With r²SCAN, we obtain for tetragonal La2MgCoZn [P4/mmm] a La 5d PDOS per atom integrated over occupied states of 2.6, a normalized first moment of the occupied La 5d projected density of states about EF of -1.87 eV, a La 4f PDOS per atom integrated over occupied states of 0.2, a normalized first moment of the occupied La 4f projected density of states about EF of -1.34 eV, a Co 3d PDOS per atom integrated over occupied states of 8.0 and a normalized first moment of the occupied Co 3d projected density of states about EF of -1.94 eV.
Calculations on monoclinic ScMo2Mn9 [C2] with r²SCAN yield a Sc 3d PDOS per atom integrated over occupied states of 1.9, a normalized first moment of the occupied Sc 3d projected density of states about EF of -1.90 eV, a Mo 4d PDOS per atom integrated over occupied states of 5.5, a normalized first moment of the occupied Mo 4d projected density of states about EF of -1.89 eV, a Mn 3d PDOS per atom integrated over occupied states of 5.7 and a normalized first moment of the occupied Mn 3d projected density of states about EF of -3.06 eV.
With r²SCAN, we obtain for NbCoRuAl [F-43m] a Nb 4d PDOS per atom integrated over occupied states of 4.2, a normalized first moment of the occupied Nb 4d projected density of states about EF of -3.27 eV, a Co 3d PDOS per atom integrated over occupied states of 7.8, a normalized first moment of the occupied Co 3d projected density of states about EF of -2.46 eV, a Ru 4d PDOS per atom integrated over occupied states of 7.4 and a normalized first moment of the occupied Ru 4d projected density of states about EF of -2.97 eV.
With r²SCAN, we obtain for tetragonal LaSc5Rh4 [P4/mmm] a Rh 4d PDOS per atom integrated over occupied states of 8.4 and a normalized first moment of the occupied Rh 4d projected density of states about EF of -2.97 eV.